First-principles data

- pristine Ru(0001), surface Ru atom (bonded to 9 Ru, and to 2 C of the adsorbate; 0.1 Å above the adsorbate-free surface's top heavy atom) beside intact adsorbed 2,2,6,6-tetramethyl-3,5-heptanedione (enol), coverage 0.63 per nm²: r2SCAN+rVV10 smallest bonded Ru–Ru distance 2.62 Å, max. Ru-Ru bond distance 2.86 Å, distance from Ru to the nearest C atom of the adsorbate 2.14 Å, max. Ru-C bond length (substrate-adsorbate) 2.28 Å